## initially clean Si(100)-p(2×2) with buckled dimers after adsorption of 8.5 F atoms per nm², 1.18 nm² cell
r2SCAN+rVV10 results
remark: a rebuilt layer, which a real surface needn't reach; from a provisional projection
initial-state average ICOHP of the back bonds to Si left unbroken, for surface Si that gains 1 added F neighbours: -5.59 eV
mean ICOHP of the intact Si–Si back bonds after modification, for surface Si bonded to 1 added F: -5.52 eV